First-principles data

[rSCAN] Hf5C2N3 in C2/m, O_N defect (site 2 of 2), substitution level 1/9: average DOS within approximately ±0.4 eV of the Fermi level = 0.229 states/eV per atom
[vdW-DF-cx] Z phase (NbCrN): average DOS within approximately ±0.4 eV of the Fermi level = 0.387 states/eV per atom
[LDA] SnSi3CGe3 in Pm, As_Ge defect (next to 2 Si and 2 Sn), dopant: As, 8.33%: average DOS within approximately ±0.4 eV of the Fermi level = 0.154 states/eV per atom
[LAK] Sn2SiGe3 in P3m1: average DOS within approximately ±0.4 eV of the Fermi level = 0.038 states/eV per atom
[PBE] MoB4 in Immm, H_i^{0} defect, simulation box of 40 atoms: average DOS within approximately ±0.4 eV of the Fermi level = 0.110 states/eV per atom
[PBE] Pt4GeSi3 in Pm, In_Si defect (site 3 of 3), dopant: In, 16.7%: average DOS within approximately ±0.4 eV of the Fermi level = 0.253 states/eV per atom
[PBEsol] YRh2 in Fd-3m, La substituting for Y, 12.5% La: average DOS within approximately ±0.4 eV of the Fermi level = 0.710 states/eV per atom
[BLYP] delta-AuSn in P63/mmc: average DOS within approximately ±0.4 eV of the Fermi level = 0.343 states/eV per atom